Simulation summary

tetragonal Ag$_2$Cu$_2$Al (I4mm, tetragonal), -2.4% (001) biaxial strain / DFT (PBEsol) / lattice constant a: 2.909 Å / lattice constant c: 16.62 Å / density: 8.732 g/cm³ / mean distance to the nearest neighbour: 2.568 Å / shortest distance from Ag to its first shell of neighbours: 2.656 Å / longest distance from Ag to its first shell of neighbours: 3.245 Å
orthorhombic HFeSe$_2$ (Pnnm, orthorhombic), +3% (100) biaxial strain / DFT-LDA / lattice constant a: 5.027 Å / lattice constant b: 5.915 Å / lattice constant c: 3.686 Å / density: 6.508 g/cm³ / mean distance to the nearest neighbour: 1.872 Å / shortest distance from Se to its first shell of neighbours: 1.702 Å
Hf2Mo2C3N (R3m) / PET-MAD-S 1.6 (machine-learned potential) / bulk modulus: 263 GPa
rhombohedral NaLuO$_2$ (R-3m, rhombohedral) / PET-MAD-S 1.6+D3(BJ) (machine-learned potential) (remark: without LO-TO splitting) / highest zone-center phonon: 486 cm-1
trigonal ordered Ta$_{0.5}$Nb$_{0.5}$P (P3m1, trigonal) / DFT (r2SCAN) / formation energy: -0.22 eV/atom
monoclinic InGaAlSb$_3$ (Cm, monoclinic), Cm ordered phase, 57% dissimilar pairs / DFT (r2SCAN) / hole mass (harmonic mean over directions): 0.097 m_e / energy relative to the Cm order with 71% unlike pairs: 6.391 meV/atom
antiperovskite Fe3RhN (Pm-3m) / DFT (PBE) / volume: 11.4 Å³/atom
stannite-type CuZn$_2$InSe$_4$, P = 1.5 GPa / DFT (PBE) / theoretical band gap: 0.26 eV
trigonal ordered Ge$_{0.625}$Si$_{0.375}$ (P3m1, trigonal) / GFN1-xTB (tight binding) / lowest optical phonon at the zone centre (negative if imaginary): 44.72 cm⁻¹
tetragonal ordered Hf$_{0.4}$Ti$_{0.6}$N (I4/mmm, tetragonal), ε_[001] = +3.6%, uniaxial / DFT (PBE) / mean transverse strain: -0.603 %
rhombohedral ordered Sn$_{0.4}$Si$_{0.6}$ (R-3m, rhombohedral) / PET-OMat-S (machine-learned potential) / volume: 26.1 Å³/atom
trigonal TiSnS$_2$Se$_2$ (P3m1, trigonal), fixed HfSnS$_2$Se$_2$ cell / optB88-vdW / hole mass (harmonic mean over directions): 0.202 m_e
orthorhombic ordered Zr$_{0.5}$Ti$_{0.5}$Si (Pmmm, orthorhombic) / DFT (PBEsol) / formation energy: -0.60 eV/atom
monoclinic Li$_2$GeS$_3$ (Cc, monoclinic), [001]–[010] shear strain: +3.38% / PBE+D3(BJ) (remark: doubtful: it includes the strain energy of another functional's geometry) / energy relative to the unstrained cell: 1.638 meV/atom
LiC (Immm), +3% biaxial strain in the (010) plane / PBEsol+D3(BJ) / theoretical band gap: 2.93 eV
monoclinic ordered TiNiGe$_{0.5}$Si$_{1.5}$ (Pm, monoclinic), ε_[100] = +2%, uniaxial / r2SCAN+rVV10 / density of states within about 0.2 eV of the Fermi level: 0.577 states/eV per atom